Crystal & Space group & System & Functional & Remark & Mean transverse strain [%] \\
\hline
rhombohedral Al7As2Sb5 & #160 & -1% [11-20] uniaxial strain & DFT-HSE06 & - & 0.238 \\
monoclinic ordered PbSnSeTe0.5S0.5 & #8 & -1.6% [010] uniaxial strain & DFT-HSE06 & doubtful: the cells may differ in a second way, such as a distortion that only some of them made, so their differences needn't come from the stated change & 0.386 \\
trigonal MoSe4Ta2Te2 & #156 & -3.6% [11-20] uniaxial strain & rVV10 & - & 0.770 \\
rhombohedral Al3VZr2 & #166 & -1.2% [0001] uniaxial strain & DFT-r2SCAN & - & 0.265 \\
tetragonal ordered Mg0.2Zn0.8S0.2Se0.8 & #119 & -2% [001] uniaxial strain & DFT-HSE06 & - & 0.761 \\
In2Al5As4Bi3 & R3m & -1.6% uniaxial strain along [1-100] & DFT-r2SCAN & - & 0.428 \\
In3Al3NP5 & P3m1 & +0.5% uniaxial strain along [1-100] & DFT-r2SCAN & - & -0.141 \\
GaAl2PAs2 & I-4m2 & -2% uniaxial strain along [001] & DFT-r2SCAN & - & 0.650 \\
monoclinic ordered SrGaAlTe0.5S3.5 & #8 & +2.4% [100] uniaxial strain & DFT-r2SCAN & - & -0.473 \\
tetragonal As2CoLaNi & #119 & -1% [001] uniaxial strain & DFT-PBEsol & - & 0.326 \\
tetragonal C3Si2Ti & #119 & +1.5% [001] uniaxial strain & DFT-r2SCAN & - & -0.419 \\
tetragonal CuN2P & #122 & +1.6% [001] uniaxial strain & DFT-r2SCAN & - & -0.603 \\
cinnabar-type CdTe & - & -0.5% [1-100] uniaxial strain & DFT-r2SCAN & - & 0.157 \\
rhombohedral BaBiO3 & #148 & -0.8% [0001] uniaxial strain & DFT-r2SCAN & - & 0.220 \\
tetragonal Cl6InSeTl & #82 & -0.8% [001] uniaxial strain & DFT-r2SCAN & - & 0.296 \\
3R β-CCuNS & #160 & +1% [11-20] uniaxial strain & DFT-r2SCAN & - & -0.301 \\